First-principles data

monoclinic Cu2ScInW4O16 (No. 5) / GGA-PBEsol / heat of formation -2.07 eV atom⁻¹
trigonal Al6N4PAs (No. 156) / PET-OMAD-S (machine-learned potential) / heat of formation -0.87 eV atom⁻¹
orthorhombic gallane (No. 71), at the lattice parameters of AlH3 / rev-vdW-DF2 / D(E) averaged from about 0.2 eV below to about 0.2 eV above E_F 0.149 states/eV per atom
rhombohedral KBiSeTe (No. 160) / HSE / atomic volume 33.7 Å^3/atom
monoclinic Pb4SnS5 (No. 12) / GGA-PBEsol (remark: without LO-TO splitting) / top zone-centre optical mode 219 1/cm
LaAg4In (Cmmm) / HSE03 / atomic volume 22.4 Å^3/atom
K6OPo2 (P-3m1) / GGA-PBEsol / atomic volume 33.5 Å^3/atom
tetragonal Ba2LuAgO4 (No. 123) / HSE (remark: doubtful: two programs disagree under PBEsol) / wavenumber of the lowest-lying optical phonon at the Brillouin zone centre (negative if imaginary) 11.28 1/cm